{"formula": "C", "sg": "Fd-3m", "case": "(110) surface, 5.1 Å film, hydrogen-capped", "xc": "PBE", "EA [eV]": 1.15}
{"formula": "trigonal magnesium aluminum hydride MgAl2H8", "sg": "P-3m1, No. 164", "case": "freestanding sheet, 1L", "xc": "PBE+D3(BJ)", "EA [eV]": 3.12}
{"formula": "LiCuS", "sg": "P42/mmc", "case": "(101) surface, 12.7 Å film", "xc": "PBEsol", "EA [eV]": 2.67}
{"formula": "rhombohedral AsFMo", "sg": "R3m, No. 160", "case": "freestanding sheet, 1L", "xc": "LAK", "remark": "doubtful", "EA [eV]": 4.42}
{"formula": "aluminum oxide Al2O3", "case": "slab cut parallel to the (0001) plane, around 9 Å in thickness", "xc": "r2SCAN+D3(BJ)", "EA [eV]": 1.35}
{"formula": "rock-salt ScN", "sg": "Fm-3m", "case": "(001) surface, 4.5 Å film", "xc": "PBEsol", "EA [eV]": 3.00}
{"formula": "SnGeSeTe", "sg": "R3m", "case": "(11-20) surface, 4.2 Å film", "xc": "PBEsol", "EA [eV]": 3.91}
{"formula": "zinc-blende AlN (1 1 0) surface", "case": "7.7 Å slab", "experiment": "AlN (wurtzite, P63mc): electron affinity 1.9 eV (298 K)", "xc": "WC", "EA [eV]": 3.23}